Computed values

| Compound | Symmetry | Case | Theory | Remark | Result |
|---|---|---|---|---|---|
| dissociation of adsorbed Al(CH3CH(CH2)CH3)F into adsorbed AlF and CH3CH(CH2)CH3 on Al-terminated NiAl(100) | - | - | r2SCAN+rVV10//rev-vdW-DF2 | the same calculation in rev-vdW-DF2 missed its lab check; the saddle has no imaginary mode on a rigid slab; the barrier may be too low, as DFT didn't follow the whole path | energy barrier for the surface reaction from the adsorbed initial state 0.44 eV |
| amorphous InGaO_x (In/Ga = 1/5) | - | O atom (bonded to 1 In and 2 Ga; 3.97 Å from the defect) at an O vacancy (charge +2; the missing O was bonded to 3 Ga; nearest metals Ga at 1.9 Å, Ga at 2.2 Å, Ga at 2.8 Å, Ga at 3.0 Å and Ga at 3.3 Å) | r2SCAN meta-GGA | such values missed their lab check; a learned potential made the glass; includes a lasting rearrangement of the glass | NQCC C_Q for ¹⁷O 5.37 MHz; quadrupolar asymmetry parameter ηQ 0.29 |
| rhombohedral AlLaO3 | R-3c, No. 167 | N–N complex (N_O–N_O), lowest-energy structure taken separately for each charge | DD-r2SCAN | rough, as the host's stress is far from linear; depends on the cell's size; not checked against measurements | minimum principal component of the elastic dipole tensor, charge state +4, Fermi level at the valence band maximum (positive for expansion) 22.0 eV; elastic dipole P_mid (intermediate eigenvalue, positive for outward expansion of the crystal), charge +4, EF = VBM 25.3 eV; P_max(q = +4, EF = E_VBM), largest eigenvalue of the elastic dipole tensor (positive = expansion) 30.1 eV |
| Sb replacing Si at the coincidence-lattice interface between Si-terminated NiSi2(111) and Ta-terminated TaN(0001) in the WC structure | - | most stable solute position, Γ = 1/0.88 atoms/nm², 7:12 interface supercell, twisted by 10.9°, TaN lattice strained -1% and -1% | r2SCAN meta-GGA | an idealized interface, with no sites tried inside the TaN | solute-to-nearest-Ni distance for the Sb solute 2.54 Å; solute-to-nearest-Si distance for the Sb solute 2.76 Å; solute-to-nearest-Ta distance for the Sb solute 2.99 Å; Bader charge of solute Sb -0.09 e; V_Voronoi of the Sb solute 17.8 Å^3 |
| GaAs | F-43m, No. 216 | Si substituting for Ga at the Ga-core Lomer edge dislocation, Burgers vector 1/2⟨110⟩, line along ⟨110⟩, glide plane (001), core structure: 5/7 ring, one defect per 16.0 Å of line | r2SCAN meta-GGA | the crystal between the cell's cores is strongly sheared | nearest-neighbor distance of Si at the dislocation core, charge state +1 2.31 Å; net atomic charge of Si at the dislocation core from Löwdin population analysis, charge state +1 0.39 e; distance from the dislocation core center to the most stable site, q = +1 4.4 Å; excess Voronoi volume of its most stable site in the clean dislocation core, for charge state +1 -10.6 % |
| cleavage of the Si–O bond in Si(CH3)(OH)2-OSiH3, a molecular model of low-k organosilicate glass, by the OH⁻ ion in water | - | associative pathway, 4 additional explicit waters, etchant concentration 1 mol/L | ωB97M-V/SMD//B3LYP-D4 | this method missed its lab check | Gibbs free energy of the reactant complex relative to the separated reactants at 25 °C -14.7 kJ mol⁻¹; G_rel of the 1st TS (forming Si–O bond, 25 °C, zero at separated reactants) 48.2 kJ mol⁻¹; free energy of the adduct intermediate relative to the isolated reactants at 25 °C 25.3 kJ mol⁻¹; ΔG_TS2 relative to the free reactants (Si-O breaking, T = 25 °C) 36.9 kJ mol⁻¹; relative free energy of the product complex (PC) at 25 °C, with the sum of the isolated reactants set to zero -11.9 kJ mol⁻¹ |
| gaseous TiH(vinyl)3 | - | name: hydridotrivinyltitanium | ωB97X-D3(BJ) | - | centre-to-ligand Ti–H distance 1.750 Å; centre-to-ligand Ti–C distance 2.011 Å; C–Ti–C valence angle 95 deg; angle C-Ti-H 121 deg |
| the aqueous cleavage of the Ge-Sn bond of GeH2(OH)-SnH3 (a cluster model of GeSn) by F⁻ | - | 3 further explicit waters, etchant at 1 mol/L, direct path with no adduct | LC-ωPBE-D3(BJ)/SMD//B3LYP-D4 | this method missed its lab check | Gibbs energy of the first transition state relative to the separated reactants (Ge-F forms, Ge-O forms and Ge-Sn breaks, 25 °C) 126.9 kJ/mol; relative free energy of the second transition structure (H transfer) at 25 °C, with the sum of the isolated reactants set to zero 134.7 kJ mol⁻¹ |
| elementary step O3* + * → O2* + O* on Ni(111) | - | - | harmonic transition-state theory on r2SCAN+rVV10//rev-vdW-DF2 | the same calculation in rev-vdW-DF2 missed its lab check on barriers; it probably has a faster way to split; no saddle, as the path falls straight to the products; further bonds break past the saddle | log10 of the reverse rate constant in s⁻¹ at 300 °C, per site at unit coverages -9.8 |
| beta-Si3N4 | P63/m | Ta on Si's site, charge -1, atom: N with 2 Si at 1.66 to 1.69 Å and 1 Ta at 1.95 Å, 1.9 Å from the defect | r2SCAN ΔSCF | such values missed their lab check; the ground state's spin is unsure | N 1s binding energy shift with respect to the corresponding site in the pristine bulk -1.62 eV; N 1s core-level binding energy shift relative to the average over N sites in the perfect crystal -1.52 eV; initial-state contribution to the N 1s core-level shift relative to the same site in the perfect crystal -1.28 eV; final-state term of the N 1s CLS (referenced to the equivalent site in the defect-free bulk) -0.34 eV |
| the reaction cyclo[CCH(O)CH2CH2CCHCH2CH2]* → cyclo[CCCH2CH2CCH(O)CH2CH2]* + H* on Ir(100) | - | - | r2SCAN+rVV10//rev-vdW-DF2 | not checked against measurements | reaction energy with each species adsorbed separately -0.64 eV |
| ordered inverse spinel SnZn2O4 | P4122, No. 91 | Cu interstitial | HSE06 + a hydrogenic model with r2SCAN's band mass | a lower state may be missing; less sure for a partly filled d or f shell; the host's gap may be too narrow; this method missed its lab check | transition level ε(+/0) measured from the VBM 3.28 eV; transition level ε(+/0) measured down from the CBM 0.03 eV |
| Al2Pt | Fm-3m, No. 225 | freestanding 1.46 nm thick membrane with (110) surface orientation, made, 7-layer slab at 300 K, current in the [001] direction | r2SCAN meta-GGA | not checked against measurements | ballistic electrical conductance per unit transverse length 12.9 G₀/nm; ballistic conductance per unit cross-sectional area 0.686 ×10¹⁵ S/m²; ratio of ballistic conductance per cross-sectional area to that of the bulk 0.745; bulk-normalized conductivity (CRTA, same τ as bulk) 0.532 |
| layered hexagonal (held flat) AlN with Mg on 8.33% of the cation sites and Zr on 8.33% of the cation sites | - | clamped to the wurtzite phase's (0001) plane at +2% biaxial strain, one quasi-random Al40Mg4Zr4N48 cell | r2SCAN meta-GGA | not checked against measurements | energy difference from the wurtzite film, E − E_film(wurtzite) 201.2 meV per formula unit |
| an interstitial O2 molecule in amorphous In-Ga-Zn oxide (In:Ga:Zn = 1:1:2) | - | - | DD-PBE0 | a learned potential made the glass; not checked against measurements; it may sooner change its charge at most sites; a lower hop is often missed; one hop doesn't show how mobile it is; the sites that gave a value needn't be typical | σ(min. single-hop Ea) over void-adjacent sites (O2 migration, q = 0) 0.48 eV |
| InF3 surface with (01-12) orientation | - | reaction In* + F* + CF3COOH(g) → In(CF3COO)* + HF(g) at a top In atom (originally bonded to 6 F), 1.17 nm^2 surface supercell | HSE06-D3(BJ)//r2SCAN+rVV10 | not checked against measurements | ligand uptake energy (negative = exothermic) -0.72 eV |
| second transition state in the aqueous cleavage of the Si-C bond of SiF3-CH2SiH3 (a cluster model of SiC or SiCO) by F⁻ with NH4⁺ | - | 3 further explicit waters, etchant at 1 mol/L, its parts already together, associative path; at this point: Si-C breaks and H transfer | ωB97M-V/SMD//B3LYP-D4 | - | Wiberg bond index of the Si–C bond to the leaving group 0.36; IAO charge on the central Si atom 1.97 e; IAO partial charge of the leaving carbon atom -1.10 e |
| amorphous In-Ga-Zn-O (In:Ga:Zn = 5:1:6) | - | O atom (bonded to 2 In and 2 Zn; 3.08 Å from the defect) at an O vacancy holding one H (charge +1; as H on metal; the missing O was bonded to 2 In and 2 Zn; nearest metals In at 1.8 Å, In at 2.1 Å, Zn at 2.4 Å, Zn at 2.7 Å and Zn at 2.9 Å) | HSE06 on r2SCAN geometries | such values missed their lab check; a learned potential made the glass; includes a lasting rearrangement of the glass | NQCC C_Q for ¹⁷O -2.49 MHz |
| hydroxylated α-cristobalite SiO2(101) (single silanols, 4.9 OH/nm²) | - | band of the Si-O stretch of O bonded to Ga and Si (one mode per cell) at the reacting site after the step O-SiMe3* + GaMe3 → O-GaMe2* + SiMe4 (earlier: SiMe3(NMe2) binds at O-H and loses NMe2 as HNMe2), supercell cross-section 1.6 nm² | DFT (PBEsol) | not checked against measurements; the product may have lower forms | surface-normal component of the infrared intensity per cell 150 km/mol |
| gas-phase reaction MoO2Br2 + CH3CH2OH → MoO2(CH3CH2O)Br + HBr | - | - | transition-state theory with Eckart tunneling on PBE0-D3(BJ)//ωB97X-D3(BJ) | the same calculation in ωB97M-V missed its lab check on rates | log10 of the high-pressure-limit rate constant (cm³ molecule⁻¹ s⁻¹) at 100 °C -18.5; log10 of the high-pressure-limit rate constant (cm³ molecule⁻¹ s⁻¹) at 200 °C -17.8; log10 of the high-pressure-limit rate constant (cm³ molecule⁻¹ s⁻¹) at 300 °C -17.3; log10 of the high-pressure-limit rate constant (cm³ molecule⁻¹ s⁻¹) at 400 °C -16.9 |
| AlP (F-43m) with Be on 1.56% of the Al sites (3.8×10²⁰ cm⁻³) | - | periodic array of neutral dopants, at the undoped r2SCAN lattice, site symmetry -43m | r2SCAN meta-GGA | not checked against measurements | average distance from Be to its nearest neighbors 2.239 Å; off-centre displacement of beryllium 0.00 Å; average first-shell distance around the replaced atom in the undoped lattice 2.372 Å |
| BaF2 surface with (111) orientation | - | reaction Ba* + 2 F* + PMe3(g) → Ba vacancy + BaF2(PMe3)(g) at a top Ba atom (originally bonded to 7 F), 1.48 nm^2 surface supercell | rev-vdW-DF2//r2SCAN+rVV10 | not checked against measurements | overall reaction energy, normalized per atom removed 4.92 eV |
| AlN | - | Ga–S complex (Ga_Al–S_N), charge state -1 | r2SCAN meta-GGA | such values missed their lab check, which had only other elements | initial-state ΔEB(Al 2p) w.r.t. perfect crystal (avg. of 2 atoms at r = 2.9 Å from defect center, lower-valued of 2 site types at this r) -0.04 eV; initial-state Al 2p core-level binding energy shift relative to the pristine crystal for an atom 2.9 Å from the defect center (higher value of 2 inequivalent site types at that distance) 0.01 eV; initial-state Al 2p core-level binding energy shift relative to the pristine crystal for an atom 3.0 Å from the defect center -0.47 eV; initial-state Al 2p BE shift vs. the perfect crystal (avg. of 2 atoms, 3.2 Å from defect center) -0.74 eV; initial-state ΔEB(Al 2p) w.r.t. perfect crystal (avg. of 2 atoms at r = 3.4 Å from defect center, lower-valued of 2 site types at this r) -0.83 eV; initial-state ΔEB(Al 2p) w.r.t. perfect crystal (avg. of 2 atoms at r = 3.4 Å from defect center, higher-valued of 2 site types at this r) -0.51 eV |
| Si_2Ge≡Ge• dangling bond with added F, near the SiO2/relaxed Si0.5Ge0.5(001) interface | - | depth in Si0.5Ge0.5 = 0.5 Å, relative to interface 2 | r2SCAN meta-GGA | one site in one model; shallow levels aren't counted; a lower structure may be missing | q (E_VBM ≤ EF ≤ E_CBM, Si0.5Ge0.5) 0.00 e |